Computed values

We ran r2SCAN meta-GGA on Ag2AlSbS4 in P1 and found that its maximum polar-mode LO frequency ωLO is 494 cm^-1.